DFT results

Substitutional selenium (Se_Si) in silicon (energetically preferred configuration in each charge state) was studied in DD-r2SCAN, where its trace of the relaxation volume tensor for q = +1, E_F at the VBM equals 5.4 Å3, its relaxation volume in charge state +1 with the Fermi level at the conduction band minimum equals 2.7 Å3, its dΔE_f/dε for (001) in-plane biaxial strain (positive in tension), q = +1, ε_F = 0 at the VBM equals -42 meV/% and its formation energy change per unit tensile strain under [110] uniaxial stress, q = +1, E_F at the valence band maximum equals -20 meV/%.
A titanium dopant on a silicon site (Ti_Si) in nickel disilicide (#225) was studied in DFT (r2SCAN) (remark: the real crystal may never be dilute in its defects), where its ΔV_rel, 192-site supercell equals 4.0 Å3, its nearest defect atom–Ni distance equals 2.41 Å and its QTAIM charge of the Ti defect atom equals 1.42 e.
Within DD-r2SCAN, the vacancy-hydrogen pair (V_O–Hᵢ) in sinoite (disilicon dinitride oxide) (energetically preferred configuration in each charge state) (remark: not checked against measurements) is found to have a trace of the relaxation volume tensor for q = -1, E_F at the VBM of -4.0 Å3, a relaxation volume in charge state -1 with the Fermi level at the conduction band minimum of -14.1 Å3, a dΔE_f/dε for (001) in-plane biaxial strain (positive in tension), q = -1, ε_F = 0 at the VBM of 140 meV/% and a formation energy change per unit tensile strain under [100] uniaxial stress, q = -1, E_F at the valence band maximum of 97 meV/%.
Within DFT (r2SCAN), a tin dopant on a germanium site (Sn_Ge) in zinc-blende Si₀.₅Ge₀.₅ (alloy with ordered site occupancies, energetically preferred defect structure taken separately for each charge) (remark: the same atoms are lower as another defect; not checked against measurements) is found to have a defect relaxation volume for q = 0 of 10.8 Å3, a strain derivative of the formation energy in charge state 0 under tensile biaxial strain in the (001) plane of -74 meV/% and a dE_f/dε (uniaxial stress ∥ [110], tensile ε > 0, q = 0) of -36 meV/%.
Within RPBE, the manganese–vacancy pair (Mn_Rh–V_Rh) in rhodium (in the lowest-energy configuration along its migration path) (remark: a rival form or path lies close; the same calculation in PBEsol missed its lab check) is found to have a trace of the relaxation volume tensor of -5.3 Å3.
An interstitial oxygen atom (Oᵢ) in ditantalum nitride (#162) (another low-energy site, O with 4 Ta and 3 N neighbors, 1.64 Å from the nearest ideal Ta lattice position) was studied in DFT (r2SCAN) (remark: rough, from a coarse k-mesh), where its trace of the relaxation volume tensor equals 7.7 Å3.
The oxygen-vacancy pair (O_N–V_N) in gallium nitride (in the lowest-energy configuration along its migration path) was studied in DFT (PBEsol) (remark: the pair may not be bound; a rival form or path lies close; not checked against measurements), where its trace of the relaxation volume tensor for q = +2, E_F at the VBM equals 0.3 Å3 and its relaxation volume in charge state +2 with the Fermi level at the conduction band minimum equals 11.5 Å3.
Within DFT (r2SCAN), F substituting for Si in an off-center position in titanium disilicide (#63) (Si 4c site with nearest-neighbor Si at 2.51 Å) is found to have a ΔV_rel, 216-site supercell of 3.2 Å3, a nearest defect atom–Ti distance of 2.15 Å, a F defect-atom offset from the site center, Δr of 0.76 Å and a QTAIM charge of the F defect atom of -0.82 e.